Task: estimate the DFT (r2SCAN) result for a Bi-on-Cd substitution (BiCd) (site 1 of 3) in Hg5Cd3Se8 in Pm, no. 6 (1 in 6) (remark: doubtful).
Answer: lattice constant c 14.54 Å

Task: estimate the vdW-DF result for the (010) surface of monoclinic FeAsO4 in P21/c (12.2 Å film) (remark: not the ground state; doubtful: it includes the strain energy of another functional's geometry).
Answer: surface energy 0.76 J/m²

Q: What does DFT (LDA) give for a neutral vacant N site (VN) in Ca3N in P63/mcm, no. 193 (24-atom cell, Ca-rich) (remark: doubtful: it includes the strain energy of another functional's geometry)?
A: The defect formation energy is 0.17 eV.

Q: What does DFT (r2SCAN) give for Mg2Hg6SeSTe6 in Pm?
A: The mean distance from Se to its 4 nearest neighbours is 2.712 Å and the mean distance from S to its 4 nearest neighbours is 2.612 Å.